{"formula": "Si36O75H6 model of amorphous SiO2 with a 1:6 OH-to-Si ratio", "case": "reaction Si-O + NH3 → Si-NH2 + H-O of one molecule with one Si-O bond, for one representative 1.61 Å Si–O bond, attacked Si coordinated by 4 O, leaving O by 2 Si, Si–O–Si angle 156°", "xc": "r2SCAN on r2SCAN+rVV10 geometries", "remark": "the same calculation in r2SCAN+rVV10 missed its lab check on reaction energies; the glass is a bond-switching model", "reaction energy (from the free gas and the empty glass, negative if favourable) [eV]": 1.31}
{"formula": "*CH3CHCH → *CH3CCH + *H on the N/Ti-terminated TiN(100) facet", "xc": "rev-vdW-DF2", "remark": "not checked against measurements", "reaction energy (each species adsorbed separately) [eV]": 1.32}
{"formula": "amorphous SiO2 with 4.1 OH per nm²", "case": "reaction O-H* + HfCp(NMe2)3 → O-Hf(C5H5)(NMe2)2* + HNMe2 (HfCp(NMe2)3 = (cyclopentadienyl)tris(dimethylamido)hafnium) at a full inhibitor layer of butyl(dimethylamino)dimethylsilane (bound by SiMe2(nBu)(NMe2) + H* → SiC6H15* + C2H7N; 2.1 per nm²), 1.45 nm² cell", "xc": "r2SCAN+rVV10", "remark": "not checked against measurements; a spectator ligand has slipped on or left its metal; one patch of a glass that a learned potential made; the slab has a lower form", "reaction energy (from the separated reactants to the adsorbed products) [eV]": -0.08}
{"formula": "SiHBr2* → SiHBr* + Br* on the Si-terminated (10-11) surface of hexagonal MoSi2", "xc": "rev-vdW-DF2", "remark": "not checked against measurements; the surface itself rearranges", "reaction energy (each species adsorbed separately) [eV]": -0.68}